DFT results

ZB AlN containing 8.33% indium and 8.33% yttrium (cation basis), cell and ions relaxed to zero stress, single Al₄₀In₄Y₄N₄₈ SQS cell by DFT (r2SCAN) (remark: not checked against measurements) → ΔE relative to wurtzite 52.9 meV per formula unit
ZB AlN containing 8.33% boron and 8.33% yttrium (cation basis), cell and ions relaxed to zero stress, single Al₄₀B₄Y₄N₄₈ SQS cell by HSE06 on r2SCAN+rVV10 geometries (remark: not checked against measurements) → ΔE relative to wurtzite 56.1 meV per formula unit
ZnO with dual cation substitution by Na (4.17%) and Al (4.17%) in the layered-hexagonal (h-BN-type) phase, layers held planar, cell and ions relaxed to zero stress, single Zn₄₄Na₂Al₂O₄₈ SQS cell by DFT-PBEsol (remark: not checked against measurements) → ΔE relative to wurtzite 108.1 meV per formula unit
ZB AlN containing 4.17% boron and 4.17% gadolinium (cation basis), cell and ions relaxed to zero stress, single Al₄₄B₂Gd₂N₄₈ SQS cell by DFT (LDA) (remark: not checked against measurements) → ΔE relative to wurtzite 50.9 meV per formula unit
AlN with dual cation substitution by Sr (12.5%) and Zr (12.5%) in the layered-hexagonal (h-BN-type) phase, layers held planar, cell and ions relaxed to zero stress, single Al₃₆Sr₆Zr₆N₄₈ SQS cell by HSE06 on r2SCAN+rVV10 geometries (remark: not checked against measurements) → ΔE relative to wurtzite 200.4 meV per formula unit
ZB AlN containing 12.5% indium and 12.5% lanthanum (cation basis), cell and ions relaxed to zero stress, single Al₃₆In₆La₆N₄₈ SQS cell by HSE06 on r2SCAN+rVV10 geometries (remark: not checked against measurements) → ΔE relative to wurtzite 53.1 meV per formula unit
ZnS in the NaCl (B1) structure containing 50% magnesium on the metal sites, cell and ions relaxed to zero stress, single Zn₂₄Mg₂₄S₄₈ SQS cell by DFT-PBEsol (remark: the same calculation in r2SCAN+rVV10 missed its lab check) → ΔE relative to wurtzite 201.0 meV per formula unit
layered hexagonal ZnO with its layers held flat and Se on 8.33% of the anion sites, unstrained Zn₄₈O₄₄Se₄ supercell by DFT (LDA) (remark: not checked against measurements) → ΔE relative to wurtzite 183.8 meV per formula unit
zinc blende GaN with Mg on 12.5% of the cation sites and W on 4.17% of the cation sites, stress-free, one quasi-random Ga40Mg6W2N48 cell by r2SCAN+rVV10 (remark: not checked against measurements) → ΔE relative to wurtzite 17.8 meV per formula unit
(Ti, C)-codoped zb-AlN (Ti on 2.08% of cation sites, C on 2.08% of anion sites), cell and ions relaxed to zero stress, single Al₄₇TiCN₄₇ SQS cell by DFT (LDA) (remark: not checked against measurements) → ΔE relative to wurtzite 46.7 meV per formula unit
Al₀.₆₇Sc₀.₃₃N in the NaCl (B1) structure containing 8.33% calcium and 8.33% titanium on the metal sites, cell and ions relaxed to zero stress, single Al₂₄Sc₁₆Ti₄Ca₄N₄₈ SQS cell by DFT-PBEsol (remark: the same calculation in r2SCAN+rVV10 missed its lab check) → ΔE relative to wurtzite -11.1 meV per formula unit
zinc blende GaN with Sb on 16.7% of the cation sites, stress-free, one quasi-random Ga40Sb8N48 cell by HSE06 on r2SCAN+rVV10 geometries (remark: not checked against measurements; sensitive to the k-mesh or electronic state) → ΔE relative to wurtzite 9.2 meV per formula unit
ZB GaN containing 12.5% magnesium and 12.5% tin (cation basis), cell and ions relaxed to zero stress, single Ga₃₆Mg₆Sn₆N₄₈ SQS cell by r2SCAN+rVV10 (remark: not checked against measurements) → ΔE relative to wurtzite -1.6 meV per formula unit
GaN with dual cation substitution by Li (4.17%) and Nb (4.17%) in the layered-hexagonal (h-BN-type) phase, layers held planar, cell and ions relaxed to zero stress, single Ga₄₄Li₂Nb₂N₄₈ SQS cell by DFT-PBEsol (remark: not checked against measurements) → ΔE relative to wurtzite 362.5 meV per formula unit
ZB AlN containing 4.17% strontium and 4.17% hafnium (cation basis), cell and ions relaxed to zero stress, single Al₄₄Sr₂Hf₂N₄₈ SQS cell by DFT-PBEsol (remark: not checked against measurements) → ΔE relative to wurtzite 68.9 meV per formula unit
Mn-substituted ZnO in the layered hexagonal phase, kept flat, with Mn at 4.17% cation-site occupancy, cell and ions relaxed to zero stress, single Zn₄₆Mn₂O₄₈ SQS cell by DFT (LDA) (remark: not checked against measurements; a structure has almost no gap, so the k-mesh may be too coarse) → ΔE relative to wurtzite 118.3 meV per formula unit